Calculated properties

Formula & Space group & Case & Theory & Result & expt. \\
\hline
K2Se3 & Cmc21 & -3% biaxial strain in the (010) plane & r²SCAN & lowest optical phonon at the zone centre (negative if imaginary) 52.80 cm⁻¹ & - \\
Sb2Te3 & #166 & - & PET-OMat-S+D3(BJ) (machine-learned potential) & lowest optical phonon at the zone centre (negative if imaginary) 49.89 cm⁻¹ & - \\
VThB4 & #65 & - & GGA-PBEsol & lowest optical phonon at the zone centre (negative if imaginary) 139.2 cm⁻¹ & - \\
GeSi3 & #156 & -1.5% biaxial strain parallel to (0001) & r²SCAN & lowest optical phonon at the zone centre (negative if imaginary) 95.16 cm⁻¹ & - \\
Mo2S2SeTe & #156 & uniaxial strain ∥ [0001]: -2% & PET-MAD-S 1.6+D3(BJ) (machine-learned potential) & lowest optical phonon at the zone centre (negative if imaginary) 34.83 cm⁻¹ & - \\
NbHfCN & #123 & - & PET-MAD-S 1.6 (machine-learned potential) & lowest optical phonon at the zone centre (negative if imaginary) 135.4 cm⁻¹ & - \\
AlSc2N3 & #139 & +2.4% biaxial strain parallel to (110) & GGA-PBE & lowest optical phonon at the zone centre (negative if imaginary) -155.5 cm⁻¹ & - \\
CuP2 & #14 & uniaxial strain ∥ [010]: +1.6% & GGA-PBEsol & lowest optical phonon at the zone centre (negative if imaginary) 92.48 cm⁻¹ & - \\
AlB2 & #191 & - & DFT-LDA & lowest optical phonon at the zone centre (negative if imaginary) 305.4 cm⁻¹ & - \\
Na3SbS3 & R3c & - & PET-OMat-S+D3(BJ) (machine-learned potential) & lowest optical phonon at the zone centre (negative if imaginary) 68.49 cm⁻¹ & - \\
tr3-CaSi2 & - & - & PET-OMat-S (machine-learned potential) & lowest optical phonon at the zone centre (negative if imaginary) 154.7 cm⁻¹ & - \\
cubic TaAgO3 & - & - & DFT-LDA & lowest optical phonon at the zone centre (negative if imaginary) 67.49 cm⁻¹ & - \\
Ga2PAs & #160 & at the lattice parameters of In2PAs & GGA-PBEsol & lowest optical phonon at the zone centre (negative if imaginary) 74.17 cm⁻¹ & - \\
Hf3Sc2C4P & #160 & - & MACE-MPA-0 (machine-learned potential) & lowest optical phonon at the zone centre (negative if imaginary) 67.28 cm⁻¹ & - \\
HgBa2TeO6 & #225 & - & PET-OMat-S (machine-learned potential) & lowest optical phonon at the zone centre (negative if imaginary) -118.2 cm⁻¹ & - \\
BaPb3Al2Nb2O12 & I4mm & - & SevenNet-l3i5 (machine-learned potential) & lowest optical phonon at the zone centre (negative if imaginary) -104.4 cm⁻¹ & - \\
BiIn & #129 & uniaxial strain ∥ [001]: +2.4% & PBE+D3(BJ) & lowest optical phonon at the zone centre (negative if imaginary) 50.57 cm⁻¹ & - \\
MgKSb & #129 & -1.5% biaxial strain parallel to (110) & DFT-LDA & lowest optical phonon at the zone centre (negative if imaginary) 77.70 cm⁻¹ & - \\
orthorhombic CaCl2 & #58 & - & GGA-PBEsol & lowest optical phonon at the zone centre (negative if imaginary) 45.41 cm⁻¹; mean electronic relative permittivity 2.891; long-wavelength refractive index (mean over directions) 1.700 & refractive index 1.52 (at 589 nm, 298 K) \\
Al2AsSb & P-4m2 & -1% uniaxial strain along [110] & GGA-PBE & lowest optical phonon at the zone centre (negative if imaginary) 79.98 cm⁻¹ & - \\
NbTiSr2O6 & #123 & - & MACE-MPA-0 (machine-learned potential) & lowest optical phonon at the zone centre (negative if imaginary) 72.71 cm⁻¹ & - \\
t-Te & - & - & rSCAN & lowest optical phonon at the zone centre (negative if imaginary) 84.02 cm⁻¹ & - \\
Ge3TiO8 & #10 & - & GGA-PBEsol & lowest optical phonon at the zone centre (negative if imaginary) 102.6 cm⁻¹; mean electronic relative permittivity 5.189; long-wavelength refractive index (mean over directions) 2.278 & - \\
NiCoSi & #216 & - & PET-OMat-S (machine-learned potential) & lowest optical phonon at the zone centre (negative if imaginary) 232.8 cm⁻¹ & - \\